DFT results

[hybrid DFT (HSE06)] hexagonal Gd₂O₃, under biaxial strain of +1.5% in the (101̄0) plane: total magnetic moment per atom = 2.80 Bohr magnetons per atom
[MACE-MPA-0 (machine-learned potential)] Sn (Pm-3m): bulk modulus K = 45 GPa; vs measured: Sn (I41/amd): bulk modulus = 53 GPa